DFT results

According to r2SCAN, Sb substituting for Si (site 1 of 2) in CaLaAg4Si4 in P4/mmm (1 in 16) has an electronic density of states near the Fermi level (within about 0.4 eV) of 0.260 states/eV per atom. At the r²SCAN-L level, Pt₂Pd₈Sn in No. 12 shows an electronic density of states near the Fermi level (within about 0.4 eV) of 1.167 states/eV per atom. According to AM05, the (001) surface of Ag4Cu in P4/nmm (19.1 Å film) has an electronic density of states near the Fermi level (within about 0.2 eV) of 0.280 states/eV per atom. According to HSE06, Ti₃Hf₂C₂N₃ in No. 166 has an electronic density of states near the Fermi level (within about 0.4 eV) of 0.247 states/eV per atom. According to HSE06, a Hf₄InSn(101) slab in No. 124 (film 6.5 angstroms in thickness) has an E_vac − EF of 3.78 eV. At the HSE06 level, a Ge dopant on an As site in BaMgAsF in No. 129 (1-in-8 replacement) shows a calculated largest spacing between adjacent energy levels near the Fermi level of 1.271 eV and a calculated HOMO-LUMO energy gap ΔEHL of 0.000 eV. At the PBEsol level, Mg₂LaZn₂ in No. 139 shows a formation enthalpy of -0.21 eV atom⁻¹. According to PBEsol+SOC, Y₃MnAl₃Si₂ in No. 189 (remark: not the ground state) has an electronic density of states near the Fermi level (within about 0.4 eV) of 0.516 states/eV per atom, a maximum local spin moment of 2.081 Bohr magnetons and a maximum absolute local orbital moment of 0.041 Bohr magnetons.